non-crystalline In–Ga–Zn oxide with [In]:[Ga]:[Zn] = 1:1:4, O atom (bonded to 4 Zn at 1.97 to 2.07 Å), non-defective cell, melt-quench realization 3 by r2SCAN with semicore states (remark: such values missed their lab check; a learned potential made the glass; the sign means little, as η is near 1) => ¹⁷O NMR quadrupolar coupling parameter C_Q 3.30 MHz
Nb5Ge3B (P63/mcm), r2SCAN structure by r2SCAN + Boltzmann transport with a constant mean free path (remark: not checked against measurements) => transverse Lorentz-force magnetoresistance Δρ/ρ (mean over three axes, B × MFP = 100 T nm) 4.5 %, transverse Lorentz-force magnetoresistance Δρ/ρ (mean over three axes, B × MFP = 1000 T nm) 87 %, longitudinal orbital magnetoresistance Δρ/ρ at Bℓ = 100 T nm, averaged over three axes 2.2 %, longitudinal orbital magnetoresistance Δρ/ρ at Bℓ = 1000 T nm, averaged over three axes 29 %
monoclinic (P21/c) HfO2 with Ta on 3.12% of cation sites and N on 1.56% of anion sites, zero external stress, random alloy modelled by one Hf31TaO63N SQS by r2SCAN => mean static dielectric constant at fixed strain 18.0, smallest principal static relative permittivity, strain-clamped 14.7, intermediate principal static κ at fixed strain 18.9, maximum principal value of the clamped static dielectric tensor (constant strain) 20.4
SiHF2* ⟶ SiHF* + F* at the Si-terminated (011) facet of PtSi (lattice constants b < a < c) by harmonic transition-state theory on RPBE//rev-vdW-DF2 => log10 k_fwd (s⁻¹) at 200 °C 3.2, log10 k_fwd (s⁻¹) at 300 °C 4.8, log10 k_fwd (s⁻¹) at 400 °C 5.9, log₁₀(k_−1/s⁻¹), reverse step, per site with θ = 1 for each reacting adsorbate, T = 300 °C 4.5